Simulation summary

Compound & Symmetry & System & Functional & Remark & Result \\
\hline
monoclinic ZrO2 & P21/c & Rh on Zr's site, charge -1, atom: O with 3 Zr at 2.07 to 2.13 Å, 2.9 Å from the defect & HSE06 ΔSCF on r²SCAN geometries & such values missed their lab check & core-level O 1s binding-energy shift (relative to the same site in the perfect crystal) -0.88 eV; core-level O 1s binding-energy shift (relative to the mean over O's sites in the perfect crystal) -0.63 eV \\
(001)Si/SiO$_{2}$ structure (model no. 2) & - & O atom (bonded to 2 Si at 1.59 to 1.62 Å with an angle of 144°; 1.7 Å from the defect's centre; 0.2 Å into the amorphous SiO2 from the interface) at a regular Si-Si bond with added Cl (charge -1; 1.1 Å into the Si from the interface) in a stack & HSE06 ΔSCF & atoms' shifts narrowly missed their lab check; one small model of the interface; the passivant doesn't stay bonded at the defect & core-level O 1s binding-energy shift (relative to the same atom without the defect) -0.44 eV \\
amorphous In-Ga-Zn oxide (In:Ga:Zn = 5:1:6) & - & O atom (neighbours Zn at 1.98 Å (which has 4 O), Zn at 2.00 Å (4 O), In at 2.04 Å (4 O); 3.4 Å from the defect) at interstitial H (charge -1; as H on metal; nearest metals Zn at 1.6 Å, In at 2.0 Å, Zn at 3.0 Å, Ga at 3.1 Å and Zn at 3.2 Å) & HSE06 ΔSCF on r²SCAN geometries & not checked against measurements; a learned potential made the glass; usually not the lowest form at this charge; without the cell's charged background, about 0.2 eV higher per unit of positive charge & core-level O 1s binding-energy shift (relative to its element's mean in the defect-free film) -0.22 eV \\
cation-terminated In$_{0.5}$Ga$_{0.5}$As(001)/Al$_{2}$O$_{3}$ heterostructure & - & O atom (bonded to 3 Al at 1.79 to 1.81 Å; 2.5 Å from the defect's centre; 2.6 Å into the amorphous Al2O3 from the interface) at an O vacancy (charge +2; 3.3 Å into the amorphous Al2O3 from the interface) in a stack & HSE06 ΔSCF & atoms' shifts narrowly missed their lab check; one small model of the interface; the alloy is an ordered stand-in & core-level O 1s binding-energy shift (relative to the same atom without the defect) 0.96 eV \\